glassy In–Ga–Sn–O (18.6 at.% In, 14 at.% Ga, 6.2 at.% Sn and 61.2 at.% O) / r2SCAN+rVV10 (remark: a learned potential made the glass; this method failed its lab check; its conductivities tend to be low) / κ_AF(300 K): 0.790 W/mK / thermal diffusivity at 300 K: 0.316 mm²/s
amorphous Nb35Ta24Ti16Te25 oxide / r2SCAN+rVV10 (remark: a learned potential made the glass; this method failed its lab check; its conductivities tend to be low) / κ_AF(300 K): 0.662 W/mK / thermal diffusivity at 300 K: 0.305 mm²/s
amorphous B37H32C31 at 2.208 g/cm³ / r2SCAN+rVV10 (remark: a learned potential made the glass; the glass is under strong stress; this method failed its lab check; its conductivities tend to be low) / κ_AF(300 K): 1.38 W/mK / thermal diffusivity at 300 K: 0.585 mm²/s
amorphous Hf93Ge7 oxide / r2SCAN+rVV10 (remark: a learned potential made the glass; this method failed its lab check; its conductivities tend to be low) / κ_AF(300 K): 0.813 W/mK / thermal diffusivity at 300 K: 0.325 mm²/s
glassy Hf–Zr–Mg–O (22.2 at.% Hf, 8.3 at.% Zr, 4.2 at.% Mg and 65.3 at.% O) / r2SCAN+rVV10 (remark: a learned potential made the glass; this method failed its lab check; its conductivities tend to be low) / κ_AF(300 K): 0.871 W/mK / thermal diffusivity at 300 K: 0.339 mm²/s
glassy Al–Hf–O (32.6 at.% Al, 6.2 at.% Hf and 61.2 at.% O) / r2SCAN+rVV10 (remark: a learned potential made the glass; this method failed its lab check; its conductivities tend to be low) / κ_AF(300 K): 1.19 W/mK / thermal diffusivity at 300 K: 0.481 mm²/s
glassy Ge5Te3Se2 / r2SCAN+rVV10 (remark: a learned potential made the glass; this method failed its lab check; its conductivities tend to be low) / κ_AF(300 K): 0.187 W/mK / thermal diffusivity at 300 K: 0.134 mm²/s
glassy Si–Zr–P–O (23.4 at.% Si, 7.6 at.% Zr, 2 at.% P and 67 at.% O) / r2SCAN+rVV10 (remark: a learned potential made the glass; the cells have voids; this method failed its lab check; its conductivities tend to be low) / κ_AF(300 K): 0.726 W/mK / thermal diffusivity at 300 K: 0.410 mm²/s
glassy SiC8.3N0.7 (density 3.096 g/cm³) / r2SCAN+rVV10 (remark: a learned potential made the glass; the glass is under strong stress; this method failed its lab check; its conductivities tend to be low) / κ_AF(300 K): 1.72 W/mK / thermal diffusivity at 300 K: 0.812 mm²/s
amorphous Sn78Si22 oxide / r2SCAN+rVV10 (remark: a learned potential made the glass; this method failed its lab check; its conductivities tend to be low) / κ_AF(300 K): 0.674 W/mK / thermal diffusivity at 300 K: 0.293 mm²/s
glassy Ta–W–O (19.8 at.% Ta, 7.7 at.% W and 72.5 at.% O) / r2SCAN+rVV10 (remark: a learned potential made the glass; this method failed its lab check; its conductivities tend to be low) / κ_AF(300 K): 0.571 W/mK / thermal diffusivity at 300 K: 0.285 mm²/s
glassy Ta–Y–Si–O (18.5 at.% Ta, 6.9 at.% Y, 6 at.% Si and 68.6 at.% O) / r2SCAN+rVV10 (remark: a learned potential made the glass; this method failed its lab check; its conductivities tend to be low) / κ_AF(300 K): 0.627 W/mK / thermal diffusivity at 300 K: 0.301 mm²/s